Computed values

Task: estimate the rev-vdW-DF2 result for Ru(C₂H₄)F₄ surface species on a RuAl(100) slab with aluminum termination.
Answer: nearest surface Al distance from adsorbate Ru 2.83 Å, nearest surface Al distance from adsorbate F 1.77 Å, intra-adsorbate Ru–C bond length 2.19 Å, C–C bond length in the adsorbate 1.39 Å and maximum Ru–F bond distance in the adsorbate 2.13 Å